Computed values

When CaSrGe (Pnma) (temperature: 900, doping: 20) is calculated with a constant relaxation time in r2SCAN with spin-orbit coupling, the Seebeck coefficient with 10²⁰ electrons per cm³ at 900 K from the bands alone is -187 μV/K and the Seebeck coefficient with 10²⁰ holes per cm³ at 900 K from the bands alone is 325 μV/K.